DFT results

* BiSbSe3 (R3m), sheet, 1 layer: r2SCAN+rVV10 (remark: doubtful) ionization potential (IP) 5.92 eV